LDA predicts that the (100) surface of ZrTa2C in Cmmm (4.8 Å film) has a N(E) within ~0.2 eV of EF of 1.181 states/eV per atom.
r2SCAN gives a (101̄0)-oriented surface of Fe₃Al₂Ge in P6₃/mmc, #194 (slab thickness = 12.6 Å) a mean nearest-neighbor separation of 2.468 Å, a film thickness t from the outermost nuclear positions of 11.39 Å and a separation of the closest pair of atoms of 2.254 Å.
HSE06 gives inverse perovskite Ba3PbO in Pm-3m a calculated HOMO-LUMO gap of 0.000 eV.
PBEsol gives InGa₂Al₂P₅ in Cm, #8 an atomic volume of 21.2 Å^3/atom.
LDA gives bromine on the sulfur site (BrS) (next to 2 Ca and 4 Sn) in CaSn₃S₄ in Cmmm, #65 (substitution level 1/16) a calculated largest gap near EF of 0.204 eV and a calculated HOMO-LUMO gap of 0.000 eV.
r2SCAN predicts that silicon on the phosphorus site (SiP) (site 2 of 4) in InGa₃P₃As in Cm, #8 (substitution level 1/12) (remark: doubtful) has an energy of substitution of 1.89 eV.
revTPSS gives lead on the aluminum site (PbAl) (6-fold site) in θ-Al₂O₃ in C2/m, #12 (substitution level 1/12) a M_tot per cell of 0.993 μ_B and a highest spin moment of any atom of 0.298 μ_B.
r2SCAN predicts that a (1 1 0)-oriented surface of V₃Rh₂Pt in P4/mmm, #123 (slab thickness = 7.6 Å) has a N(E) within ~0.2 eV of EF of 1.186 states/eV per atom.
HSE06 predicts that lanthanum on the calcium site (LaCa) in Na₂Li₂CaBi₂ in R3̄m, #166 (dopant: La, 14.3%) has a calculated largest gap near EF of 0.818 eV and a calculated HOMO-LUMO gap of 0.000 eV.
HSE06 predicts that the neutral lithium interstitial (Liᵢ) in In₅GaAs₅Sb in Cm, #8 (36-site supercell, all Δμ = 0 relative to the elemental phases) (remark: doubtful: it includes the strain energy of another functional's geometry) has an E_form of 0.24 eV.
r2SCAN predicts that a (1 0 0)-oriented surface of Ti₅AlPb₂ in I4/mcm, #140 (slab thickness = 10.6 Å) has a mean nearest-neighbor separation of 2.703 Å, a film thickness t from the outermost nuclear positions of 9.259 Å and a separation of the closest pair of atoms of 2.607 Å.
HSE06 predicts that a (0 1 0)-oriented surface of LiSrAs in Pnma, #62 (slab thickness = 4.5 Å) has a mean nearest-neighbor separation of 2.752 Å, a film thickness t from the outermost nuclear positions of 2.732 Å and a separation of the closest pair of atoms of 2.694 Å.
r2SCAN predicts that cadmium on the scandium site (CdSc) in BaSc₂Te₄ in Cmcm, #63 (substitution level 1/8) has an energy of substitution of 3.29 eV.
LDA gives a (0 1 0)-oriented surface of SrScCuTe₃ in P2₁/m, #11 (slab thickness = 10.5 Å) (remark: doubtful: it includes the strain energy of another functional's geometry) a surface formation energy of 0.69 J m⁻².
r2SCAN gives rhodium on the germanium site (RhGe) in half-Heusler TiPtGe (substitution level 1/8) (remark: doubtful) a M_tot per cell of 1 μ_B and a highest spin moment of any atom of 0.603 μ_B.
PBEsol predicts that a (1 0 0)-oriented surface of CuGa₂AsTe₂ in I4̄m2, #119 (slab thickness = 4.2 Å) has a surface formation energy of 0.43 J m⁻².